Simulation summary

Mg₂Cd₃SSe₄ (space group R3m), (112̄0) surface plane, 6.3 Å thick film / HISS (remark: doubtful: it includes the strain energy of another functional's geometry) / E_surf 0.46 J m-2
Sb4S3Te3 (space group P2/m), sheet, 2 layers / HSE06+D3(BJ) / VBM depth below vacuum 5.12 eV
hafnium tantalum vanadium carbide (Hf₂Ta₃VC₆) (space group C2/m), (100) surface plane, 14.1 Å thick film / HSE06 / calculated bandgap 0.00 eV
Cd₅HgS₃Se₃ (space group Cm), neutral mercury on the cadmium site (HgCd) (site 2 of 5), 36-atom supercell, elemental reference states / PBEsol / formation energy 0.87 eV
Sn6Ge9Si (space group Cm) / LDA / average DOS within approximately ±0.4 eV of the Fermi level 0.108 states/eV per atom
CaNi₄AsP₂ (space group P4/mmm), neutral arsenic on the phosphorus site (AsP), 32-atom simulation cell / r2SCAN+SOC / average DOS within approximately ±0.4 eV of the Fermi level 0.603 states/eV per atom
HfZrS₂Te₂ (space group C2/m), two-dimensional crystal, 2-layer / LDA / work function Φ 5.30 eV
Sr₂Ca₂Mg₂P₂BiSb (space group Cm) / SCAN (remark: doubtful: it includes the strain energy of another functional's geometry) / E_mix (ref. SrCaMgPSb and SrCaMgPBi, both Cmc21) 0.920 meV atom⁻¹